At the PBEsol level, Pb3ZnS2Se2 [R3m] shows a crystal density of 7.752 g/cm3, a nearest-neighbor distance averaged over all atoms of 2.835 Å, a unit-cell edge length a of 4.083 Å, a cell parameter along the c axis of 40.47 Å and an average distance from the Zn site to its 6 nearest neighbors of 2.691 Å.
At the PBEsol level, tetragonal SrMg<sub>4</sub>Ag<sub>5</sub> [P4/mmm] shows a volume per atom of 19.6 Å3/atom.